DFT results

Co2 Hf3 Ni1 [Cmmm] by r²SCAN+SOC -> magnetic anisotropy constant 0.94 MJ/m³, magnetic anisotropy energy 0.28 meV per magnetic atom
Hf1 Mo1 O6 Pa1 [P-31c] by r²SCAN+SOC -> magnetic anisotropy constant 0.76 MJ/m³, magnetic anisotropy energy 0.56 meV per magnetic atom
B6 Mg1 Mn2 [Immm] by r²SCAN+SOC -> magnetic anisotropy constant 0.24 MJ/m³, magnetic anisotropy energy 0.061 meV per magnetic atom
Mn1 O6 V2 Zr1 [P1] by r²SCAN+SOC -> magnetic anisotropy constant 0.016 MJ/m³, magnetic anisotropy energy 0.0038 meV per magnetic atom
Ni6 Rh1 Zn1 [P4/mmm] by r²SCAN+SOC -> magnetic anisotropy constant -0.016 MJ/m³, magnetic anisotropy energy -0.0013 meV per magnetic atom
Fe8 Mn1 [I4/mmm] by r²SCAN+SOC -> magnetic anisotropy constant -0.19 MJ/m³, magnetic anisotropy energy -0.014 meV per magnetic atom
Co1 Pd1 Y2 [P4/mmm] by r²SCAN+SOC -> magnetic anisotropy constant -0.20 MJ/m³, magnetic anisotropy energy -0.10 meV per magnetic atom
Mn2Fe [I4/mmm] by r²SCAN+SOC -> magnetic anisotropy constant -2.56 MJ/m³, magnetic anisotropy energy -0.21 meV per magnetic atom
V5CrRu6 [Cmmm] by r²SCAN+SOC -> magnetic anisotropy constant 0.054 MJ/m³, magnetic anisotropy energy 0.0090 meV per magnetic atom, magnetic anisotropy field 0.31 T, magnetic hardness parameter 0.60, bound on the energy product 37 kJ/m³
Hg2MnF8 [C2/m] by r²SCAN+SOC -> magnetic anisotropy constant 0.0052 MJ/m³, magnetic anisotropy energy 0.0048 meV per magnetic atom
B2 Cr1 Ru5 Ta2 [P4/mbm] by r²SCAN+SOC -> magnetic anisotropy constant -0.0063 MJ/m³, magnetic anisotropy energy -0.0050 meV per magnetic atom
Br2 Ca3 Fe2 O5 [I4/mmm] by r²SCAN+SOC -> magnetic anisotropy constant -0.30 MJ/m³, magnetic anisotropy energy -0.18 meV per magnetic atom
Co1 Sb1 Sc1 [P-62m] by r²SCAN+SOC -> magnetic anisotropy constant -0.35 MJ/m³, magnetic anisotropy energy -0.12 meV per magnetic atom
Cr2CoRu [Pmmm] by r²SCAN+SOC -> magnetic anisotropy constant 1.45 MJ/m³, magnetic anisotropy energy 0.15 meV per magnetic atom, magnetic anisotropy field 5.5 T, magnetic hardness parameter 2.02, bound on the energy product 89 kJ/m³
Co1 Ge1 Rh4 Zn2 [P4/mmm] by r²SCAN+SOC -> magnetic anisotropy constant 0.49 MJ/m³, magnetic anisotropy energy 0.32 meV per magnetic atom, magnetic anisotropy field 3.3 T, magnetic hardness parameter 2.08, bound on the energy product 28 kJ/m³
CrVI6 [C2/c] by r²SCAN+SOC -> magnetic anisotropy constant 0.26 MJ/m³, magnetic anisotropy energy 0.23 meV per magnetic atom, magnetic anisotropy field 3.2 T, magnetic hardness parameter 2.76, bound on the energy product 9 kJ/m³